At the HSE06 on r²SCAN geometries level, an In atom (bonded to 5 O and 1 H; to 6 O without the defect; 1.88 Å from the defect) at an O vacancy holding two H (charge 0; as two H on metals; the missing O was bonded to 1 In and 3 Zn; nearest metals Zn at 1.9 Å, In at 2.0 Å, Zn at 2.1 Å, Zn at 2.9 Å and Zn at 3.1 Å) in underdense amorphous InGaZnO₄ of density 4.75 g/cm³ (remark: such values missed their lab check, which had only other elements; a learned potential made the glass) shows a QCC C_Q for In-115 of -154 MHz.